crystal, space group, system, theory, remark, result, experimental value
SrCu2Ge2, "I4/mmm, No. 139", in the LaCu2Ge2 lattice, SCAN, -, density of states N(E) averaged over approximately EF ± 0.2 eV 0.296 states/eV per atom, -
Yb2SO, "P4/mmm, No. 123", -2% (001) biaxial strain, GGA-PBE, 4f levels left out, E_strain 10.07 meV atom⁻¹; mean in-plane normal stress in the tension-positive convention -4.709 GPa, -
FeTaP2I2, "P-6m2, No. 187", +0.8% (0001) biaxial strain, PBE+D3(BJ), -, lattice strain perpendicular to the (0001) planes -0.108 %, -
GaIn3O6, "Pm, No. 6", under uniaxial strain of +1% in the [100] direction, GGA-PBEsol, -, mean atomic volume 13 Å3/atom, -
CoAg, "P-6m2, No. 187", -, GGA-PBEsol, -, density of states N(E) averaged over approximately EF ± 0.2 eV 1.168 states/eV per atom; Fermi-surface average of vF 2.984 10⁵ m/s; near-EF spin polarization -73.92 %; largest local magnetic moment (spin contribution) 1.745 Bohr magnetons, -
ScSi2NbO8, "I-4m2, No. 119", -, GGA-PBE, -, mean atomic volume 11 Å3/atom, -
HgPNI2, "Amm2, No. 38", -, rev-vdW-DF2, doubtful, lattice parameter b 11.15 Å, -
NaI (sodium iodide), "Fm-3m, No. 225", -, GGA-PBEsol, -, lattice parameter along the a axis 6.397 Å; density 3.803 g cm⁻³; average nearest-neighbor distance 3.199 Å; minimum first-shell distance around I 3.199 Å; longest I bond length in the first coordination shell 3.199 Å, "a = 6.47 Å, density = 3.67 g/cm³ (undoped)"
Ti2Ni2AlP, "R3m, No. 160", in the Ti2Pt2AlP lattice, r2SCANh, -, theoretical band-gap energy 0.9 eV, -
Ag2I3, "R-3c, No. 167", pressure: 3 GPa, rSCAN, -, density of states N(E) averaged over approximately EF ± 0.2 eV 0.952 states/eV per atom, -
Sn3Pb3Si2, "Pmm2, No. 25", pressure: 1 GPa, GGA-PBE, -, density of states N(E) averaged over approximately EF ± 0.2 eV 0.174 states/eV per atom, -
Ba2FeNbO6, P4/mmm, -, GGA-PBEsol, -, mean atomic volume 13 Å3/atom, -
TiPdGe, "P-62m, No. 189", -, GGA-PBEsol, doubtful: it includes the strain energy of another functional's geometry, ΔHf -0.7 eV atom⁻¹, -
InGa3Se4, P3m1, -, PBE+D3(BJ), -, hole conductivity effective mass (directional harmonic mean) 0.186 mₑ, -
RbWN2F, P4/mmm, -, PET-MAD-S 1.6 (machine-learned potential), -, mean atomic volume 14 Å3/atom, -
MnFeNi2, Imm2, "+1% biaxial strain in the (100) plane, other dimensions held", GGA-PBEsol, -, average nearest-neighbor distance 2.466 Å; minimum first-shell distance around Mn 2.453 Å; longest Mn bond length in the first coordination shell 2.523 Å, -